Simulation summary

Ni4ZnO5 in C2/m, no. 12 by r2SCAN+U => crystal density 6.81 g/cm3, decomposition energy ΔE_d (compound minus competing phases) 25 meV atom⁻¹